DFT results

Within PBE, La2YLuO6 (P3m1) (-2.25% biaxial strain in the (0001) plane) (remark: doubtful) is found to have a harmonic mean of the directional hole effective masses of 1.281 m_e.

YSc2N3 (Immm) was studied in mBJ, where its harmonic mean of the directional hole effective masses equals 0.406 m_e.

Sc3InAl2N6 (P3m1) was studied in SCAN, where its harmonic mean of the directional hole effective masses equals 0.553 m_e.

GaInSc₂Cd₂O₈ (C2/m) (-3% biaxial (010) strain at constant perpendicular cell length) was studied in WC (remark: doubtful), where its harmonic mean of the directional hole effective masses equals 1.436 m_e.

Within PBE, AlScN₂ (R3̄m) (+2.4% biaxial strain parallel to (101̄0)) is found to have a harmonic mean of the directional hole effective masses of 0.473 m_e, a strain energy of 16.34 meV per atom and a half-trace of the in-plane stress tensor (compression negative) of 10.41 GPa.

Within vdW-DF-C09, LaScB2O6 (R-3) (+1.5% uniaxial strain along [11-20]) (remark: doubtful) is found to have a harmonic mean of the directional hole effective masses of 1.748 m_e.

Within PBE+D3(BJ), Sn₂SSe₃ (P3̄m1) (external pressure of 1 GPa) is found to have a harmonic mean of the directional hole effective masses of 0.522 m_e.

Ag₂CO₃ (silver carbonate) (P1̄) (in the Na₂CO₃ lattice) was studied in PBE, where its harmonic mean of the directional hole effective masses equals 1.351 m_e.

HgCd₂SeTe₂ (I4̄m2) was studied in TASK, where its harmonic mean of the directional hole effective masses equals 0.200 m_e.

Within PBE, GaIn₄P₄As (Cm) (-2% biaxial strain parallel to (001)) is found to have a harmonic mean of the directional hole effective masses of 0.313 m_e.

defect chalcopyrite cadmium gallium telluride was studied in PBE, where its harmonic mean of the directional hole effective masses equals 0.222 m_e.

Within PBEsol, a two-dimensional structure of MnI₂ (manganese(II) iodide) (uniaxial Δa/a_0 = +1%, with a the shortest lattice vector) is found to have a harmonic mean of the directional hole effective masses of 0.583 m_e, a largest local magnetic moment (spin contribution) of 4.299 μ_B, a strain energy of 0.417 meV per atom and an in-plane uniaxial stress (+ tensile, − compressive) of 0.301 N/m.

Within PBE, a two-dimensional structure of PdPtS₄ (+3% in-plane biaxial strain) (remark: doubtful) is found to have a harmonic mean of the directional hole effective masses of 1.003 m_e.

GaScY₆N₈ (C2/m) was studied in PBEsol (remark: doubtful: the gap is so narrow that the bands may be inverted), where its harmonic mean of the directional hole effective masses equals 0.414 m_e.

Zn₄MgO₅ (I4̄m2) (-4.5% biaxial (100) strain at constant perpendicular cell length) was studied in PBE, where its harmonic mean of the directional hole effective masses equals 0.713 m_e, its strain energy equals 49.55 meV per atom and its half-trace of the in-plane stress tensor (compression negative) equals -15.16 GPa.

Within r2SCAN, a sheet of MgP2SnS6 (-1.6% biaxial strain in its plane) is found to have a harmonic mean of the directional hole effective masses of 0.846 m_e, a strain energy of 4.567 meV per atom and an average in-plane stress σ_2D (+ tensile, − compressive) of -1.281 N/m.